Computed values

| Formula | Symmetry | Case | Functional | Remark | Result | experimental value |
|---|---|---|---|---|---|---|
| tau-manganese aluminum | - | Ta(Mn) defect, substituted fraction x = 1/16 | HSE06 | doubtful | M_tot per cell 56.64 Bohr magnetons | - |
| Cd₃Sn₂PbAs₃Sb₃ | Cm | - | PBEsol | - | polycrystalline longitudinal sound velocity 3.267 km/s; speed of sound (shear waves, polycrystal) 1.605 km/s; Debye temperature (elastic) 170.3 K | - |
| Mn₂FePtNi₄Pd₄ | P1 | - | HSE06 | doubtful: it includes the strain energy of another functional's geometry | E_f -0.41 eV per atom | - |
| BaMgAu | - | (101) film, about 12 Å thick (on the ordered crystal's own axes), with Ge for the outermost Au | HSE06 | - | computed band-gap energy 0.00 eV | - |
| CdSiPAs | Cc | (010) surface, 12.2 Å film | PBEsol | - | CBM depth below vacuum 4.37 eV | - |
| barium yttrium tantalate (Ba₂YTaO₆) | I4/m | (100)-oriented surface, 5.9 Å thick film | HSE06 | - | E_vac − E_VBM 5.71 eV | - |
| MgB₂F₈ | C2/m | 2D sheet, 2-layer | HSE06+D3 | - | E_vac − E_VBM 12.37 eV | - |
| TeSe | P2₁2₁2₁ | (001)-oriented surface, 16.8 Å thick film | PBEsol | - | specific surface energy 0.13 J/m^2 | - |
| Pt₅Ni₄ | I4/mmm | (110)-oriented surface, 11.3 Å thick film | PBEsol | - | magnetization M 0.50 Bohr magnetons per atom | - |
| Hf₄SnGe | P4/mcc | (101)-oriented surface, 8.4 Å thick film | LDA | - | mean density of states in a window of roughly ±0.2 eV centred on EF 0.767 states/eV per atom | - |
| WCr₃Al₂C₂ | P3m1 | (112̄0)-oriented surface, 5.7 Å thick film | PBEsol | - | vacuum work function 4.19 eV | - |
| PtSn₂ | P2₁/c | (010)-oriented surface, 6.6 Å thick film | HSE06 | doubtful: it includes the strain energy of another functional's geometry | specific surface energy 0.83 J/m^2 | - |
| Cs3RbTe2 | P-4m2 | neutral Cs vacancy (site 2 of 3), 24-atom cell, from the pure elements | vdW-DF-C09 | doubtful: it includes the strain energy of another functional's geometry | defect formation energy 3.06 eV | - |
| Co₄Pd₃Ni₃ | Cm | Cu(Ni) defect (next to 5 Co, 4 Ni and 3 Pd), substituted fraction x = 1/9 | r2SCAN+rVV10 | doubtful: it includes the strain energy of another functional's geometry | substitution energy 0.12 eV | - |
| HfSn₄S₃Se₇ | P3m1 | Fe(Sn) defect (site 3 of 4), substituted fraction x = 1/12 | PBEsol | - | computed occupied-unoccupied gap 0.000 eV | - |
| Hf₃ZrNb₂V₂N₈ | P1 | - | r²SCAN | - | E_f -1.55 eV per atom | - |
| Ni2AuSn2Sb2 | R-3m | (10-11) surface, 11.0 Å film | OFR2 | - | mean density of states in a window of roughly ±0.2 eV centred on EF 0.542 states/eV per atom | - |
| CsCaHF₂ | P4/mmm | Na(Ca) defect, substituted fraction x = 1/6 | r²SCAN | - | a-axis lattice constant 4.515 Å; lattice parameter c 4.558 Å; doped-site bond distance d_avg, averaged over the 6 nearest neighbours 2.334 Å; relative variation of the volume per atom -0.419 % | - |
| LaBiO4 | C2/c | (001) surface, 10.3 Å film | BLYP | - | E_vac − E_VBM 5.54 eV | - |
| NiAg7Al8 | Pm-3m | - | HSE03 | - | cell volume per atom 16.0 A^3/atom | - |
| V5Si | Cmmm | (010) surface, 12.2 Å film | MGGAC | - | mean density of states in a window of roughly ±0.2 eV centred on EF 0.955 states/eV per atom | - |
| LiNbRhIn | F4̄3m | - | PBEsol | doubtful | electron band mass 0.30 m₀ | - |
| MgPd₂Au₅ | Pbam | neutral Mg(Pd) defect, 32-atom host supercell, chemical potentials taken from the elemental phases | r²SCAN | - | defect formation energy -0.72 eV | - |
| niobium diselenide (NbSe₂) | P6₃/mmc | Ca(Nb) defect (site 2 of 2), substituted fraction x = 1/12 | r2SCAN+rVV10 | - | substitution energy 0.58 eV | - |
| IrNi₇ | Fm3̄m | Ru(Ir) defect, substituted fraction x = 1/4 | SOGGA | doubtful | M_tot per cell 18.54 Bohr magnetons | - |
| Ta₄NbMo₃ | Pmmm | neutral V(Ta) defect (next to 6 Mo, 2 Nb and 6 Ta), 32 atoms per supercell | r²SCAN | - | mean density of states in a window of roughly ±0.4 eV centred on EF 0.907 states/eV per atom | - |
| Rb₂AgAuH₆ | I4/mmm | (100)-oriented surface, 11.7 Å thick film | HSE06 | - | specific surface energy 0.14 J/m^2 | - |
| BaAlSiF | P4/nmm | (100)-oriented surface, 12.6 Å thick film | HSE06 | - | computed minimum direct band gap 0.256 eV | - |
| MnFeSi₂ | Fm3̄m | Cu(Mn) defect, substituted fraction x = 1/8 | PBEsol+DMFT | - | largest screened d-shell local moment in the paramagnetic phase 0.202 Bohr magnetons; highest instantaneous on-site magnetic moment of the d electrons 1.722 Bohr magnetons | - |
| ferric oxide (Fe₂O₃) | R3̄c | - | r²SCAN | doubtful: the run may have ended in a false, metastable or unconverged electronic or spin state | mean density of states in a window of roughly ±0.4 eV centred on EF 0.288 states/eV per atom; spin polarisation of the electronic states near the Fermi level -95.07 %; largest local spin magnetic moment μ_spin 0.981 Bohr magnetons | ordered moment = 4.9 μB (α, for Fe, 4.2 K) |
| Hf₅TiMo₂C₄N₄ | C2 | - | r²SCAN | doubtful: the cells may differ in a second way, such as a distortion that only some of them made, so their differences needn't come from the stated change | average nearest-neighbor distance 2.184 Å | - |
| Ga₅AlAs₂Sb₄ | Pm | Hg(Al) defect, substituted fraction x = 1/4 | r²SCAN | - | a-axis lattice constant 7.350 Å; b-axis lattice constant 4.226 Å; lattice parameter c 10.40 Å; doped-site bond distance d_avg, averaged over the 4 nearest neighbours 2.689 Å; relative variation of the volume per atom 0.538 % | - |